DFT results

NdSF in P4/nmm by r2SCAN0 → net spin moment 1.00 μ_B/atom
Sr2MgH6 in P-3m1, #164 by DFT-LDA → formation energy per atom -0.60 eV atom⁻¹